[r2SCAN+rVV10] C2H4 adsorbed on bare Si(100), with buckled dimers (p(2×2)), coverage 0.85 per nm², intact (remark: this method missed its lab check): E_ads (negative for stable adsorption) = -2.34 eV
[HSE06-D3//r2SCAN+rVV10] atomic O adsorbed on bare α-quartz SiO2(0001), closed by siloxane bridges, θ = 0.70 nm⁻² (remark: not checked against measurements): E_ads (negative for stable adsorption) = -0.06 eV, adsorption energy E_ads, with ½ E(O2) as the adsorbate reference = 2.65 eV
[rev-vdW-DF2//r2SCAN+rVV10] CH4/diamond(100)-(2×1) with one H on every dimer atom, 0.99 intact molecules per nm² (remark: not checked against measurements): E_ads (negative for stable adsorption) = -0.10 eV
[r2SCAN+rVV10] NbCl5(ads) on clean Ir(111), 0.98 intact molecules per nm² (remark: this method missed its lab check): E_ads (negative for stable adsorption) = -3.24 eV
[ωB97M-V//r2SCAN+rVV10] SiMe3Cl adsorbed on fluorinated rutile TiO2(110), with 5.2 terminal F and 5.2 bridging F per nm², 0.87 intact molecules per nm² (remark: not checked against measurements; depends on the slab's thickness; the surface is metastable, as it has a lower form): E_ads (negative for stable adsorption) = -0.41 eV
[ωB97M-V//r2SCAN+rVV10] HNMe2 adsorbed on hydroxylated monoclinic HfO2(-111), with 2.3 terminal OH, 2.3 bridging OH and 2.3 H2O per nm², 0.76 intact molecules per nm² (remark: not checked against measurements): E_ads (negative for stable adsorption) = -1.31 eV
[optB88-vdW//rev-vdW-DF2] WO2 adsorbed on the Si-terminated (112) surface of tetragonal WSi2 (remark: the same calculation in rev-vdW-DF2 missed its lab check; the surface itself rearranges): adsorption energy (negative values indicate binding) = -5.79 eV, formation energy relative to W(s), H2O(g) and H2(g) = -1.78 eV
[optB88-vdW//rev-vdW-DF2] Al(Me-amd)(CH3)2 adsorbed on Ru(10-11), Me-amd: N,N'-dimethylacetamidinate (remark: the same calculation in rev-vdW-DF2 missed its lab check; some starts fell apart, so it may be short-lived): adsorption energy (negative values indicate binding) = -2.92 eV, energy of formation from Al(s), CH4(g), NH3(g) and H2(g) = 1.37 eV
[RPBE-D3//r2SCAN+rVV10] CoCp(CO)2 adsorbed on AlN(0001), with NH2 on three in four of the top Al atoms and NH3 on the rest, coverage 1.00 per nm², intact (remark: not checked against measurements; the slab has an unscreened polarization field): E_ads (negative for stable adsorption) = -0.58 eV
[RPBE-D3//r2SCAN+rVV10] HfI4 adsorbed on amorphous Si3N4 with 4.3 NH2 and 4.3 NH per nm², coverage 0.86 per nm², intact (remark: not checked against measurements; one small patch, and a learned potential made the glass; the surface is metastable, as it has a lower form; at best metastable, as a reacted form is lower in r2SCAN+rVV10): E_ads (negative for stable adsorption) = -1.82 eV
[optB88-vdW//rev-vdW-DF2] Al(CH3CH(CH2)CH3)3 adsorbed on Al-terminated θ-CuAl2(001) precovered with 1.6 CH3CH(CH2)CH3 per nm², periodic surface cell of 1.83 square nanometres (remark: the same calculation in rev-vdW-DF2 missed its lab check on clean surfaces; the layer rearranges into a lower form than its reference; an adsorbed state may be short-lived; it may split as it lands): adsorption energy (negative values indicate binding) = -1.87 eV
[r2SCAN+rVV10//rev-vdW-DF2] CH2NH(ads) on IrAl(110) with Al/Ir termination (remark: the same calculation in rev-vdW-DF2 missed its lab check): adsorption energy (negative values indicate binding) = -1.88 eV, formation energy referenced to gas-phase CH4, NH3 and H2 = 0.81 eV
[ωB97M-V//r2SCAN+rVV10] CH3CH2SH on pristine In0.5Ga0.5As(110), 0.69 intact molecules per nm² (remark: the same calculation in r2SCAN+rVV10 missed its lab check; the alloy is an ordered stand-in): E_ads (negative for stable adsorption) = -0.98 eV
[rev-vdW-DF2//r2SCAN+rVV10] SiCl4 adsorbed on fluorinated hexagonal La2O3(0001), with 15.0 F per nm², 0.83 intact molecules per nm² (remark: not checked against measurements; one of several forms of this termination; the surface is metastable, as it has a lower form): E_ads (negative for stable adsorption) = -0.46 eV
[r2SCAN+rVV10] NH3 adsorbed on bare θ-TaN(0001), ending in Ta, coverage 1.12 per nm², intact (remark: this method missed its lab check; the surface is metastable, as it has a lower form): E_ads (negative for stable adsorption) = -1.35 eV
[rev-vdW-DF2//r2SCAN+rVV10] Ta(NMe2)5 adsorbed on bare amorphous InGaZnO4, 0.86 intact molecules per nm² (remark: not checked against measurements; partly dissociated, with a bond stretched by over 18%; one small patch, and a learned potential made the glass; at best metastable, as a reacted form is lower in r2SCAN+rVV10; a bond of the surface opens): E_ads (negative for stable adsorption) = -2.94 eV